First-principles data

perovskite-type SrTiO3 in which barium replaces 4 of the strontium atoms in 8 formula units (one quasi-random cell, (001) film clamped to the lattice of SrVO3, space group P42mc) was studied in r2SCAN+rVV10 (remark: not checked against measurements; for one orientation of the dopants), where its strain energy referenced to the fully relaxed, stress-free cell equals 103.5 meV per formula unit, its mean in-plane stress σ∥ (tension positive) equals -8.4 GPa and its biaxial strain ε (ε > 0 for tension) equals -3.34 %.
Mo_i in diamond cubic silicon (spin magnetic moments of 1 and 0 μB in charge states +1 and 0, respectively) was studied in DFT-r2SCAN (remark: such energies were too low in their lab check), where its vertical emission energy for radiative capture of an electron by the defect in charge state +1 equals 0.63 eV, its vertical excitation energy from the defect level to the CBM, initial charge state 0 equals 0.76 eV and its vertical photoionization energy for hole emission from charge state +1 equals 0.14 eV.
Experimentally, Cu (Fm-3m) has a work function of 4.65 eV (clean metal electrode). Within LDA on rescaled PBEsol geometries, the (132) facet of copper (Cu) in Fm-3m (unreconstructed (111) vicinal) (remark: not checked against measurements) is found to have a WF of 4.79 eV.
Within r2SCAN + Boltzmann transport with a constant mean free path, intermetallic SrMg in Pm-3m (structure optimized with r2SCAN) (remark: this method missed its lab check) is found to have a weak-field ordinary Hall coefficient at 295 K of 1.07 ×10⁻¹⁰ m³/C.
Within ωB97M-V//r2SCAN+rVV10, the etch step *Hf + *NH2 + HCl(g) → *Hf-Cl + NH3(g) (HCl turning NH2 into NH3) on aminated monoclinic HfO2(001), with 3.8 bridging NH2 and 3.8 bridging OH per nm² (1.06 nm² cell) (remark: not checked against measurements; a better way to the gas may need less; the surface is metastable, as it has a lower form) is found to have an E_des(product) of 1.27 eV.
LaRhGe3 (lanthanum rhodium germanide) in I4mm (structure optimized with r2SCAN) was studied in r2SCAN + Boltzmann transport with a constant mean free path (remark: not checked against measurements), where its orbital magnetoresistance with the field perpendicular to the current (three-axis average, field × mean free path = 100 T nm) equals 1.2 %, its orbital magnetoresistance with the field perpendicular to the current (three-axis average, field × mean free path = 1000 T nm) equals 35 %, its orbital contribution to the longitudinal magnetoresistance at Bλ = 100 T nm, averaged over x, y and z equals 0.63 % and its orbital contribution to the longitudinal magnetoresistance at Bλ = 1000 T nm, averaged over x, y and z equals 13 %.
The (Zr_Si + O_i) complex in alpha-quartz silicon dioxide in P3221 (charge +2, spin 1, about C1 symmetry, nucleus: Si with 4 O at 1.56 to 1.91 Å, 2.76 Å from the atom with the most spin) was studied in DFT-HSE06, where its spin-up minus spin-down electron count in the atom's Voronoi cell equals 0.022 electrons, its s-orbital spin population in the atom's PAW sphere equals 0.003 electrons, its net p-electron spin within the atom's projector augmented-wave sphere equals 0.009 electrons and its integrated d spin density inside the atomic PAW sphere equals 0.007 electrons.
Within DFT-r2SCAN, O at an interstitial site in amorphous In-Ga-Zn oxide (In:Ga:Zn = 1:1:2 at. ratio) (site that forms a peroxide in charge state 0, with one O bonded to Ga at 1.94 Å and Zn at 1.98 and 2.24 Å and the other to Zn at 2.09 and 2.22 Å, EF at the CBM, referenced to ½O2) (remark: a learned potential made the glass; not checked against measurements, and a related check on crystals missed; one site in one model) is found to have an energy required to form the defect in charge state 0 of 0.68 eV and an energy required to form the defect in charge state -2 of -1.18 eV.
Within rev-vdW-DF2, Mo5Al22 in Fdd2 is found to have a nearest-neighbor Al-Al distance of 2.635 Å and a closest Al-Mo contact of 2.628 Å.
Within RPBE + transition-state theory with r2SCAN vibrations, titanium monosilicide (TiSi) in Pnma (exactly stoichiometric) (remark: the same calculation in r2SCAN missed its lab check on diffusion in compounds; leaves out a mechanism that could be faster; a lower path may exist) is found to have an activation energy for net-transport (non-tracer) diffusion of Si along the c axis at 300 °C of 4.72 eV, a base-10 logarithm of the net-transport diffusion coefficient of silicon along [001], as distinct from its tracer value, in cm²/s at 100 °C of -63.4, a base-10 logarithm of the net-transport diffusion coefficient of silicon along [001], as distinct from its tracer value, in cm²/s at 300 °C of -41.2 and a base-10 logarithm of the net-transport diffusion coefficient of silicon along [001], as distinct from its tracer value, in cm²/s at 400 °C of -35.0.
A surface Ru atom (bonded to 9 Ru, and to N of the adsorbate; 0.1 Å above the adsorbate-free surface's top heavy atom; one of 2 alike) beside intact adsorbed Ti(NMe2)4 on bare Ru(0001) (coverage 0.99 per nm²) was studied in r2SCAN on r2SCAN+rVV10 geometries, where its Bader atomic charge q(Ru) in the electronic ground state equals 0.02 e and its atoms-in-molecules (AIM) charge on Ru with the core vacancy present and its charge counted equals -0.25 e.
Within RPBE + dilute-defect thermodynamics, intermetallic HfAl in Cmcm (0.2 at.% Hf-rich) (remark: the same calculation in r2SCAN missed its lab check on diffusion in compounds; a lower path may exist) is found to have an effective activation energy for diffusion via Al vacancies along the b axis at 300 °C (formation + migration) of 6.37 eV, an effective activation energy for diffusion via Hf vacancies along the b axis at 300 °C (formation + migration) of 5.25 eV, a Q_eff ∥ b (300 °C, Al antisite-vacancy pair, formation + migration) of 7.35 eV, a Q_eff ∥ b (300 °C, Hf antisite-vacancy pair, formation + migration) of 3.37 eV, a Q2V,eff (∥ b, 300 °C), E_f,2V + Em,2V of 6.31 eV and an Ea^eff (Hf_i, b axis, 300 °C), formation + migration of 4.97 eV.
The reaction Si-CH3 + HCl → Si-Cl + CH4 of one molecule with one Si-CH3 bond in a-SiC:H with 42 at.% H (modeled as Si40C44H60) (at one 1.88 Å bond picked for a low transition state and as typical, with the attacked Si bonded to 4 C, and the leaving C to 3 H and 1 Si at angles of 106°, 108° and 120° to the bond, at the transition state) was studied in r2SCAN+rVV10 (remark: the glass is a bond-switching model; a higher saddle may lie on the way), where its atoms-in-molecules (AIM) charge on the Si undergoing attack equals 2.73 e, its partial charge (Bader) on the leaving C equals -0.59 e, its QTAIM charge of the molecule's Cl atom equals -0.68 e and its net atomic charge of the transferred H from Bader analysis equals 0.27 e.
Y_C in beta-silicon carbide (defect charge +3, Y in a relaxed off-site position, scattering by free carriers excluded, 1e20 defects per cm³) was studied in PBEsol (partly with r2SCAN force constants) + T-matrix and Boltzmann transport (remark: the same calculation in r2SCAN missed its lab check on dopants that give free carriers; the defect's scattering is probably a little low; may not be converged in the phonon mesh; from a small supercell, whose images affect the defect strongly), where its lattice thermal conductivity κL at room temperature for a boundary mean free path of 20 nm equals 24.3 W m⁻¹ K⁻¹, its lattice thermal conductivity κL at room temperature for a boundary mean free path of 100 nm equals 44.7 W m⁻¹ K⁻¹ and its lattice thermal conductivity κL at room temperature for a boundary mean free path of 1000 nm equals 63.9 W m⁻¹ K⁻¹.
A freestanding 0.61-nm-thick (111)-oriented thin film of cobalt disilicide (CoSi2) in Fm-3m (6 atomic layers thick, terminated on each side by Si 0.77 Å above the next Co plane before relaxation, ordered top-side F adsorption at 8.2×10¹⁴ atoms/cm², [10-1] transport at 300 K) was studied in PBEsol on rescaled r2SCAN geometries (remark: not checked against measurements), where its width-normalised ballistic conductance for a chemical potential shift of -0.2 eV equals 5.66 G₀/nm, its width-normalised ballistic conductance for a chemical potential shift of -0.1 eV equals 4.96 G₀/nm, its width-normalised ballistic conductance for a chemical potential shift of +0.1 eV equals 4.85 G₀/nm and its width-normalised ballistic conductance for a chemical potential shift of +0.2 eV equals 5.36 G₀/nm.
Within HISS, V_Ge near the SiO2/Si0.75Ge0.25(001) interface with Si0.75Ge0.25 coherently strained to Si (Si0.75Ge0.25 side of interface 1, d = 6.3 Å, NN = 1 Ge + 3 Si) (remark: one site in one model; a nearby site is lower; a lower state of another sort isn't counted; not converged with the cell's size; the same calculation in HSE06 missed its lab check) is found to have an ε(-1/-2) − E_VBM, Si0.75Ge0.25 of 1.14 eV.
Within r2SCAN+rVV10, one Sc atom on free-standing monolayer GaS with one S vacancy in the upper face (where it lands from above) (remark: this method missed its lab check) is found to have a signed height from the midplane of the layer, positive above of 2.99 Å.
Within optB88-vdW//r2SCAN+rVV10, the reaction [C5H7O2]* + Mo(cht)(CO)3 → [C5H7O2]Mo(cht)(CO)2* + CO (Mo(cht)(CO)3 = tricarbonyl(cycloheptatriene)molybdenum) at a full inhibitor layer of acetylacetone (enol) (bound by Hacac + OH* → C5H7O2* + H2O; 3.6 per nm²) on amorphous Al2O3 with 7.2 OH per nm² (1.11 nm² cell) (remark: not checked against measurements; one patch of a glass that a learned potential made; the slab has a lower form) is found to have a reaction energy with the products still adsorbed, referenced to the separated reactants of 0.59 eV.
Within DFT (LDA), tetragonal (P42/nmc) Hf0.5Zr0.5O2 with Gd on 6.25% of the cation sites and compensating vacancies on 1.56% of the O sites (clamped to the polar phase's (111) plane at -1% biaxial strain, in its own lowest orientation, one quasi-random Hf15Zr15Gd2O63 cell) (remark: not checked against measurements; 4f levels left out) is found to have a computed band gap (counting any defect levels) of 4.02 eV.
Within r2SCAN-D4//PBE0-D3(BJ), the gas-phase reaction ZnH(SiMe3) → ZnH + SiMe3 is found to have a bond-breaking enthalpy at 298 K of 261.2 kJ mol⁻¹.
adsorbed CH2C(CH)CH2 on Si-terminated tetragonal MoSi2(112) was studied in rev-vdW-DF2, where its shortest C-Si distance (adsorbate C, surface Si) equals 1.85 Å, its shortest C-Mo distance (adsorbate C, surface Mo) equals 2.48 Å, its maximum C-H bond length within the adsorbate equals 1.10 Å and its longest C-C bond length in the adsorbate equals 1.48 Å.
Al2Y in Fd-3m was studied in LAK (remark: not checked against measurements), where its combined area of the spin-up and spin-down Fermi surfaces equals 16.9 Å⁻², its average carrier speed at the Fermi level equals 5.36 ×10⁵ m/s and its electronic density of states at the Fermi energy, N(EF) equals 0.502 states/(eV atom).
Within DFT-PBEsol, Hf3AlN (hafnium aluminum nitride) in Cmcm (r2SCAN-relaxed structure, a < c < b) is found to have an a-axis ρ₀λ figure of merit in the constant-mean-free-path approximation of 8.42 ×10⁻¹⁶ Ω m², a resistivity–mean free path product for transport along b, constant-λ approximation of 50.7 ×10⁻¹⁶ Ω m², a resistivity–mean free path product for transport along c, constant-λ approximation of 17.0 ×10⁻¹⁶ Ω m² and a product of bulk resistivity and electron mean free path ρ0λ (constant λ, conductivity averaged over directions) of 15.2 ×10⁻¹⁶ Ω m².
Within r2SCAN + Landauer transport, P substituting for Al at the Σ3 (111)[1-10] symmetric tilt grain boundary in CsCl-type NiAl (7.04 solute atoms per nm²) (remark: this method missed its lab check on pure metals' clean boundaries; may not be converged) is found to have an increase in resistance-area product over the clean boundary of 0.803 fΩ m², an AR of 1.50 fΩ m², a mean electron reflection probability of 61.9 % and a Landauer–Büttiker conductance per unit area of 0.4118 ×10¹⁵ S/m².
gaseous TiF2(NMe2)2 (name: bis(dimethylamido)difluorotitanium) was studied in ωB97M-V//ωB97X-D3(BJ) (remark: not checked against measurements), where its vertical ionization potential equals 8.46 eV, its adiabatic ionization potential equals 7.70 eV, its adiabatic electron affinity Eea equals 0.92 eV and its anion vertical electron detachment energy (VEDE) equals 1.54 eV.
Within DFT-r2SCAN, interstitial B at the coincidence interface of RuAl(110) with Si-terminated 3C-SiC(111) (most stable interstitial site, one solute atom per 1.64 nm², matched at 13:20 surface cells, rotated by 16.1°, SiC strained by 0.8% and -1.3%) (remark: not checked against measurements; an idealized interface, with no sites tried inside the SiC; the host has moments that may be an artifact) is found to have a segregation energy relative to an interstitial site in bulk RuAl (negative = favourable) of -1.40 eV.
Within PBE0-D3(BJ)//ωB97X-D3(BJ), Br⁻ formation from gaseous ZnHBr by electron-induced ion-pair dissociation, leaving ZnH⁺ (remark: not checked against measurements) is found to have a 0 K thermochemical threshold energy of 8.69 eV.
Within LAK on r2SCAN geometries, an O atom (bonded to 1 In, 1 Ga and 2 Zn at 1.84 to 2.34 Å) in amorphous InGaZnO4 of low density (5.53 g/cm³) (defect-free, quenched sample 2) (remark: such values missed their lab check; a learned potential made the glass) is found to have a ¹⁷O NMR quadrupolar coupling parameter C_Q of 3.35 MHz.
Within HSE06 on r2SCAN geometries, an excess Ru atom in non-crystalline AlN (average of the lowest-energy sites of the cells) (remark: not checked against measurements; a learned potential made the glass; charge or spin leaves the guest in some cells) is found to have a (+4/+3) thermodynamic transition level above the valence band edge of 0.12 eV and a (+3/+2) thermodynamic transition level above the valence band edge of 0.49 eV.
Within r2SCAN+rVV10, Ca-doped polar orthorhombic HfO2 (Pca2₁) with Ca on 3.12% of cation sites and charge-compensating vacancies on 1.56% of O sites (Hf31CaO63 SQS (one configuration), (001) film strained biaxially by +3%, collective polarization reversal with role reversal of polar and spacer layers) is found to have a VTS per cation of 34.83 Å³ and a computed band gap (at the transition state) of 4.11 eV.
gaseous ZrHCl (name: chlorohydridozirconium) was studied in ωB97M-V//ωB97X-D3(BJ), where its ground-state spin multiplicity (2S + 1) equals 3.
Within DFT-HSE06, tetragonal (P42/nmc) ZrO2 with Y on 12.5% of the cation sites and Nb on 12.5% of the cation sites (stress-free, one quasi-random Zr24Y4Nb4O64 cell) (remark: not checked against measurements) is found to have a computed band gap (counting any defect levels) of 4.96 eV.